Task: estimate the PBEsol result for the (100) face of Ca<sub>2</sub>PtO<sub>4</sub> (Pbam, No. 55) (14.3 Å film).
Answer: computed smallest direct gap 0.613 eV